DFT results

Calculations on Li2PbSiSe2S2 (No. 5) with r2SCAN yield an electron density of states mass of 1.6 m_e, an effective density of conduction states at 300 K of 5.2e+19 per cm³, a distance to the next conduction band of 0.53 eV, a hole mass of 0.64 m_e, a hole density of states mass of 1.3 m_e and an effective density of valence states at 300 K of 3.8e+19 per cm³.
Calculations on K2ClF6 (No. 12) with r2SCAN yield an electron density of states mass of 29 m_e, an effective density of conduction states at 300 K of 3.8e+21 per cm³, a distance to the next conduction band of its spin of 2.41 eV, a hole mass of 21 m_e, a hole density of states mass of 15 m_e and an effective density of valence states at 300 K of 1.5e+21 per cm³.
Calculations on C12H4Cl8CrN2 (No. 15) with r2SCAN+rVV10 yield an electron density of states mass of 5.4 m_e, an effective density of conduction states at 300 K of 3.2e+20 per cm³, a distance to the next conduction band of 0.00 eV, a hole mass of 6.6 m_e, a hole density of states mass of 6.3 m_e and an effective density of valence states at 300 K of 4e+20 per cm³.
Calculations on Sr4BiSe2I (No. 10) with r2SCAN+rVV10 yield an electron density of states mass of 0.46 m_e, an effective density of conduction states at 300 K of 7.9e+18 per cm³, a distance to the next conduction band of 0.01 eV, a hole mass of 0.39 m_e, a hole density of states mass of 0.71 m_e and an effective density of valence states at 300 K of 1.5e+19 per cm³.
Calculations on SbSCl9 (C2/m) with r2SCAN+rVV10 yield an electron density of states mass of 0.80 m_e, an effective density of conduction states at 300 K of 1.8e+19 per cm³, a distance to the next conduction band of 0.37 eV, a hole mass of 4.5 m_e, a hole density of states mass of 5.4 m_e and an effective density of valence states at 300 K of 3.1e+20 per cm³.
With r2SCAN+rVV10, we obtain for Tl2CeP2S7 (No. 14) an electron density of states mass of 7.0 m_e, an effective density of conduction states at 300 K of 4.7e+20 per cm³, a distance to the next conduction band of its spin of 0.00 eV, a distance to the conduction bottom of the other spin of 0.39 eV, a hole density of states mass of 15 m_e and an effective density of valence states at 300 K of 1.5e+21 per cm³.
Calculations on C34H20N2O8 (No. 2) with r2SCAN+rVV10 yield an electron density of states mass of 8.6 m_e, an effective density of conduction states at 300 K of 6.3e+20 per cm³, a distance to the next conduction band of 0.72 eV, a hole mass of 4.2 m_e, a hole density of states mass of 5.3 m_e and an effective density of valence states at 300 K of 3e+20 per cm³.
Calculations on Nd2GeCl2 (No. 164) with r2SCAN+rVV10 yield an electron density of states mass of 0.91 m_e, an effective density of conduction states at 300 K of 2.2e+19 per cm³, a distance to the next conduction band of 2.40 eV, a hole mass of 1.0 m_e, a hole density of states mass of 2.3 m_e and an effective density of valence states at 300 K of 8.8e+19 per cm³.
With r2SCAN, we obtain for SrCu(CO3)2 (P-1) an electron density of states mass of 17 m_e, an effective density of conduction states at 300 K of 1.7e+21 per cm³, a distance to the next conduction band of its spin of 3.52 eV, a distance to the conduction bottom of the other spin of 3.36 eV, a hole mass of 3.5 m_e and a hole density of states mass of 3.9 m_e.
Calculations on RbErTe4 (No. 125) with r2SCAN+rVV10 yield an electron density of states mass of 2.7 m_e, an effective density of conduction states at 300 K of 1.1e+20 per cm³, a distance to the next conduction band of 0.00 eV, a hole mass of 0.38 m_e, a hole density of states mass of 0.88 m_e and an effective density of valence states at 300 K of 2.1e+19 per cm³.
With r2SCAN+rVV10, we obtain for C18H14F4I2N4 (No. 12) an electron density of states mass of 6.9 m_e, an effective density of conduction states at 300 K of 4.5e+20 per cm³, a distance to the next conduction band of 0.38 eV, a hole mass of 4.7 m_e, a hole density of states mass of 5.0 m_e and an effective density of valence states at 300 K of 2.8e+20 per cm³.
Calculations on NiAu2(CN)8·8H2O (No. 2) with r2SCAN+rVV10 yield an electron density of states mass of 1.5 m_e, an effective density of conduction states at 300 K of 4.5e+19 per cm³, a distance to the next conduction band of its spin of 0.21 eV, a distance to the conduction bottom of the other spin of 0.12 eV, a hole density of states mass of 12 m_e and an effective density of valence states at 300 K of 1e+21 per cm³.
Calculations on KUBr5 (C2/c) with r2SCAN+U yield an electron density of states mass of 18 m_e, an effective density of conduction states at 300 K of 1.9e+21 per cm³, a distance to the next conduction band of its spin of 0.23 eV, a hole mass of 18 m_e, a hole density of states mass of 8.9 m_e and an effective density of valence states at 300 K of 6.7e+20 per cm³.
Calculations on K2ThSnS4 (No. 10) with r2SCAN+rVV10 yield an electron density of states mass of 1.3 m_e, an effective density of conduction states at 300 K of 3.6e+19 per cm³, a distance to the next conduction band of 0.46 eV, a hole mass of 0.69 m_e, a hole density of states mass of 1.0 m_e and an effective density of valence states at 300 K of 2.5e+19 per cm³.
With r2SCAN+rVV10, we obtain for C12H14O6 (No. 20) an electron density of states mass of 16 m_e, an effective density of conduction states at 300 K of 1.6e+21 per cm³, a distance to the next conduction band of 0.00 eV, a hole mass of 10 m_e, a hole density of states mass of 13 m_e and an effective density of valence states at 300 K of 1.2e+21 per cm³.
With r2SCAN+rVV10, we obtain for Ca3Bi2 (calcium bismuthide) (No. 164) an electron density of states mass of 1.1 m_e, an effective density of conduction states at 300 K of 3e+19 per cm³, a distance to the next conduction band of 0.60 eV, a hole mass of 0.32 m_e, a hole density of states mass of 0.60 m_e and an effective density of valence states at 300 K of 1.2e+19 per cm³.
Calculations on C3H5BrCuN3S (No. 14) with r2SCAN+rVV10 yield an electron density of states mass of 5.2 m_e, an effective density of conduction states at 300 K of 2.9e+20 per cm³, a distance to the next conduction band of 0.00 eV, a hole density of states mass of 22 m_e, an effective density of valence states at 300 K of 2.6e+21 per cm³ and a distance to the next valence band of 0.00 eV.
With r2SCAN+rVV10, we obtain for Tl2BaBe2F8 (R-3m) an electron density of states mass of 3.9 m_e, an effective density of conduction states at 300 K of 1.9e+20 per cm³, a distance to the next conduction band of 0.61 eV, a hole mass of 4.2 m_e, a hole density of states mass of 17 m_e and an effective density of valence states at 300 K of 1.8e+21 per cm³.
With r2SCAN, we obtain for GdDyO2(OH)2 (No. 6) an electron density of states mass of 0.57 m_e, an effective density of conduction states at 300 K of 1.1e+19 per cm³, a distance to the next conduction band of its spin of 0.45 eV, a hole mass of 1.9 m_e, a hole density of states mass of 2.5 m_e and an effective density of valence states at 300 K of 9.9e+19 per cm³.
With r2SCAN, we obtain for BiCrPoO6 (No. 163) an electron density of states mass of 1.9 m_e, an effective density of conduction states at 300 K of 6.4e+19 per cm³, a distance to the next conduction band of its spin of 0.05 eV, a hole mass of 3.5 m_e, a hole density of states mass of 4.8 m_e and an effective density of valence states at 300 K of 2.6e+20 per cm³.
Calculations on C8H9CoNO6 (P-1) with r2SCAN+rVV10 yield an electron density of states mass of 19 m_e, an effective density of conduction states at 300 K of 2e+21 per cm³, a distance to the next conduction band of its spin of 0.36 eV, a hole density of states mass of 27 m_e, an effective density of valence states at 300 K of 3.4e+21 per cm³ and a distance to the next valence band of its spin of 0.07 eV.
With r2SCAN, we obtain for Na2CdPtO4 (No. 10) an electron density of states mass of 1.1 m_e, an effective density of conduction states at 300 K of 2.8e+19 per cm³, a distance to the next conduction band of 1.30 eV, a hole mass of 1.5 m_e, a hole density of states mass of 3.1 m_e and an effective density of valence states at 300 K of 1.4e+20 per cm³.
Calculations on CsCdAlCl6 (No. 149) with r2SCAN+rVV10 yield an electron density of states mass of 0.55 m_e, an effective density of conduction states at 300 K of 1e+19 per cm³, a distance to the next conduction band of 0.86 eV, a hole mass of 8.1 m_e, a hole density of states mass of 23 m_e and an effective density of valence states at 300 K of 2.8e+21 per cm³.
With r2SCAN, we obtain for Ba2BiOsO6 (No. 148) an electron density of states mass of 1.0 m_e, an effective density of conduction states at 300 K of 2.6e+19 per cm³, a distance to the next conduction band of its spin of 0.04 eV, a hole mass of 2.1 m_e, a hole density of states mass of 3.4 m_e and an effective density of valence states at 300 K of 1.6e+20 per cm³.